First-principles data

WAgPtNi (I-4m2) by PBEsol+DMFT => calculated VBM–CBM gap 0.0 eV
K4CdAs2 (R-3m), pressurized to 4 GPa by HSE06@PBE => calculated VBM–CBM gap 1.6 eV
CaMgSe2 (P-4m2) by GW (G0W0@r2SCAN) => calculated VBM–CBM gap 4.2 eV
ordered In0.5Ga0.5Se0.75Te0.25 (Cm), (100)-plane biaxial strain: +2%, cell clamped out of plane by optB86b-vdW => calculated VBM–CBM gap 0.3 eV